Calculated properties

[Ag(NH3)3]+ (solvent: water), distorted T-shaped, singlet by B3LYP-D4/C-PCM with no outer waters -> N–H distance for the bond involving the most positive hydrogen atom 1.023 Å, ZPE 292.0 kJ/mol, harmonic vibrational wavenumber of the in-phase Ag–ligand stretch 312 cm⁻¹, coordination number of the Ag center 3